crystal, system, functional, remark, ⁷¹Ga quadrupole coupling C_Q (eQV_zz/h) [MHz], asymmetry ηQ of the quadrupole coupling tensor
a-InGaZnO4, "Ga atom (with a share of the trapped electrons; neighbours O at 1.88, 1.91 and 1.93 Å; nearest metal Ga at 2.70 Å; 3.1 Å from the defect) at interstitial H (charge -1; as a hydroxyl; nearest metals Zn at 2.6 Å, Zn at 2.7 Å, In at 2.7 Å, Ga at 3.1 Å and Ga at 3.3 Å)", HSE06 on r2SCAN geometries, "such values missed their lab check; a learned potential made the glass; metals trap two of the electrons, and in HSE06 such forms are almost never as stable as charge +1; includes a lasting rearrangement of the glass; the sign means little, as η is near 1", -23.0, 0.90